Task: estimate the PET-OMat-S (machine-learned potential) result for tetragonal Ni2PtRu [P4/mmm].
Answer: energy of formation 0.0 eV/atom

Task: estimate the DFT (r2SCAN) result for the (11-20) surface of SrVZnF6 [P312] (8.1 Å film).
Answer: net moment 0.3 μB/atom